Simulation summary

1. Ba2Cu2RuO6 (C2/m, No. 12): HSE06 calculated band gap 0.5 eV
2. Zr2MnNi9 (P4/mmm, No. 123): r2SCAN calculated band gap 0.0 eV